Formula; Case; Method; Remark; log10 θeq of the intact molecule at 250 °C, neglecting reactions
amorphous SiO2 with 4.1 OH per nm²; "bis(ethylbenzene)molybdenum adsorbed on a full inhibitor layer of (dimethylamino)trimethylsilane (bound by SiMe3(NMe2) + H* → SiC3H9* + C2H7N; 2.8 per nm²), less one molecule per cell,, 1.45 nm² cell, gas at 10 Pa"; transition-state theory on rev-vdW-DF2//r2SCAN+rVV10; "not checked against measurements; one patch of a glass that a learned potential made; the slab has a lower form; with estimated vibrations"; -8.0